Calculated properties

Formula; Space group; Case; Functional; Remark; Result
nickel adatom on iridium (110); -; -; r²SCAN+rVV10; "this method missed its lab check on barriers; the program warned about an electronic state; the slab's magnetism may be an artefact"; "Ed (hopping, easiest direction) 0.677 eV; second-lowest directional hopping barrier for surface diffusion 1.340 eV; activation energy for adatom exchange with a surface atom 1.219 eV"
zircon (ZrSiO4); -; interstitial Cl atom (Cl_i), atoms exchanged with reservoirs of the pure elements; HSE06; "a lower state may be missing; not checked against measurements"; "defect formation energy at mid-gap 5.56 eV; most stable charge state with the Fermi level at midgap -1 e; defect formation energy at the valence band maximum (q = +4) -0.21 eV; defect formation energy at the valence band maximum (q = +3) 0.26 eV; defect formation energy at the valence band maximum (q = +1) 3.59 eV; defect formation energy at the valence band maximum (q = -1) 8.79 eV"
Al(C2H5)3 on the Al/Rh-terminated (110) surface of RhAl at an initial CH2CHCH2 coverage of 3.0 nm⁻²; -; 1.01 nm² surface supercell; rev-vdW-DF2; it may split as it lands; "d_min(Al–Rh), adsorbate Al to surface Rh 2.88 angstrom; longest Al–C bond in the adsorbed species 2.03 angstrom; length of the longest C-C bond within the adsorbed species 1.54 angstrom"
amorphous indium-gallium oxide (3:1 In:Ga); -; O atom (bonded to 3 In and 1 Ga at 2.12 to 2.23 Å), defect-free, melt-quenched sample 7; LAK on r²SCAN geometries; "such values missed their lab check; a learned potential made the glass"; ¹⁷O quadrupole coupling C_Q (eQV_zz/h) -2.30 MHz
beta-Ga2O3; -; Li-Fe pair (Li_Ga–Fe_Ga), charge -2, spin 5/2, on the Ga site with 6 O at a mean 2.00 Å and the Ga site with 6 O at a mean 2.00 Å, about C1 symmetry, nucleus: Li with 6 O at 1.98 to 2.28 Å, part of the defect, 2.96 Å from the atom with the most spin; DD-PBE0 on HSE06 geometries; -; "⁷Li Fermi contact coupling A_iso 0.31 MHz; axial component b of the ⁷Li hyperfine tensor (A∥ = A_iso + 2b) 1.09 MHz; quadrupole coupling constant χ(⁷Li) 0.07 MHz; spin-up minus spin-down electron count in the atom's Voronoi cell 0.001 electrons"
interstitial N near the interface of amorphous HfO2 on amorphous In3GaZn2O8; -; 0.6 Å into the amorphous In3GaZn2O8 from interface 2, bonded to 2 O at charge +3, bonded to 2 Hf + 1 In + 1 O at charge -1; TASK; "one site in one model; the glass itself may hold the carrier; includes a wider rearrangement of the stack; not converged with the cell's size; the same calculation in HSE06 missed its lab check"; "+3/+2 CTL referenced to the VBM of amorphous In3GaZn2O8 1.22 eV; +2/+1 CTL referenced to the VBM of amorphous In3GaZn2O8 1.22 eV; +1/0 CTL referenced to the VBM of amorphous In3GaZn2O8 0.39 eV"
bare monoclinic HfO2(-111); -; one impact of a neutral 25 eV Ar atom, incident at 30° from the normal, on a line that passes 0.55 Å from Hf 1.2 Å below the top and 1.68 Å from O 0.6 Å below the top, slab at 0 K, depths below the host's highest atom, negative above it; r²SCAN molecular dynamics; one trajectory, not a mean; "nearest-neighbor distance of the projectile at t = 37 fs 1.93 angstrom; nearest-neighbor distance of the projectile at t = 45.6 fs 2.48 angstrom; nearest-neighbor distance of the projectile at t = 54.2 fs 2.78 angstrom; nearest-neighbor distance of the projectile at t = 62.7 fs 3.03 angstrom; nearest-neighbor distance of the projectile at t = 71.1 fs 3.32 angstrom; nearest-neighbor distance of the projectile at t = 79.6 fs 3.71 angstrom"
a-InGaZnO (In:Ga:Zn = 3:1:2); -; "O atom (bonded to 1 In, 1 Ga and 1 Zn; to 2 In, 1 Ga and 1 Zn without the defect; 3.01 Å from the defect) at an O vacancy (charge +2; the missing O was bonded to 3 In; nearest metals In at 2.5 Å, In at 2.6 Å, In at 3.0 Å, Zn at 3.2 Å and Zn at 3.4 Å)"; HSE06 on r²SCAN geometries; "such values missed their lab check; a learned potential made the glass"; ¹⁷O quadrupole coupling C_Q (eQV_zz/h) 4.57 MHz
m-ZrO2; -; N-Mg pair (N_O–Mg_Zr), charge +3, at a 3-fold site of O, C1 symmetry, local vibrational mode: the 2nd highest of 3, mainly a stretch of O-N; r2SCAN; its lab check passed, but had no case like this; "ν_harm(¹⁵N) − ν_harm(¹⁴N) for isotopic substitution of the defect N -25.2 cm⁻¹; harmonic wavenumber shift Δν for ¹⁸O-for-¹⁶O substitution at one oxygen atom 1.27 Å from the defect's nitrogen -21.0 cm⁻¹"
bare α-quartz SiO2(0001), dangling bonds closed as Si–O–Si bridges; -; "etch step (*O)3SiF + HCl(g) → (*O)2SiClF + *OH (HCl breaking the Si-O back bond; once the site has reacted with 1 HF), 1.44 nm² supercell"; r²SCAN+rVV10; charges from the smooth valence density; "Σq_Bader (gas-derived atoms, TS) -0.03 e; overall Bader (AIM) charge on the atoms of gas-phase origin with the products adsorbed on the surface -0.07 e"
rutile TiO2; P42/mnm; Al on Ti's site next to F on O's site, charge 0, atom: F with 1 Al at 1.91 Å, 2 Ti at 2.16 to 2.18 Å and 1 O at 2.47 Å, part of the defect; PBEsol ΔSCF on r²SCAN geometries; such values missed their lab check, which had only other elements; F 1s core-level binding energy shift relative to substitutional F on the O site in charge state +1 0.28 eV
gas-phase reaction WO(CH3O)2F2 + CH3OH → WO(CH3O)3F + HF; -; -; ωB97X-D3(BJ); -; "d(W–O) of the new bond in the first product 1.86 angstrom; MBO(W–O) for the new bond in the first product 1.12; Hirshfeld charge q(W) in the first product 0.90 e; H–F internuclear separation for the new bond in the second-listed product 0.93 angstrom; Mayer bond order of the second product's new hydrogen–fluorine bond 0.97"
reactant complex for gas-phase abstraction from Nb(CH3)3Cl2 by CH3 to give Nb(CH3)3Cl and CH3Cl; -; spin-1/2 state; PBE0-D3(BJ)//ωB97X-D3(BJ); not checked against measurements; enthalpy relative to the separated reactants at 298 K 0.7 kJ/mol
antipolar Pbca-HfO2 with 6.25% of the host cations replaced by aluminum and 6.25% by tantalum; -; in-plane lattice fixed to the polar phase's (001) plane at -2% biaxial strain, most stable orientation of this phase, one Hf28Al2Ta2O64 special quasirandom structure; HSE06 on r²SCAN+rVV10 geometries; not checked against measurements; "shift of the highest occupied level from its position in the polar Pca2_1 film, using anion alignment -0.07 eV; conduction band minimum relative to that of the polar Pca21 film (aligned at the anions) -0.20 eV"
Ni2Si; Pnma; diffusion of interstitial Sb, lattice parameters b < a < c; optB86b-vdW on r²SCAN geometries; "not checked against measurements; the whole cell distorts, so it may depend on the cell's size"; "Em along [010] 1.80 eV; Em (3D) 1.98 eV; formation energy of the highest transition state for Sb migration, referenced to bulk Sb 7.16 eV"
hydroxylated α-Al2O3(1-102), with 4.1 terminal OH and 4.1 bridging OH per nm²; -; recoil ejection of Al(OH) from the surface, 20.88 eV center-of-mass recoil of Al(OH) along the outward normal, with its Al atom 2.26 Å below the highest atom and 5 Al-O bonds to the substrate, cell area 1.22 nm², T = 0 K, one trajectory; r²SCAN molecular dynamics; -; "backward pull on the Al(OH) unit 5.63 fs into the trajectory 4.47 eV/Å; backward pull on the Al(OH) unit 11.48 fs into the trajectory 6.59 eV/Å; backward pull on the Al(OH) unit 17.89 fs into the trajectory 7.08 eV/Å; backward pull on the Al(OH) unit 25.24 fs into the trajectory 6.59 eV/Å; backward pull on the Al(OH) unit 32.32 fs into the trajectory 5.93 eV/Å; backward pull on the Al(OH) unit 42.82 fs into the trajectory 2.28 eV/Å"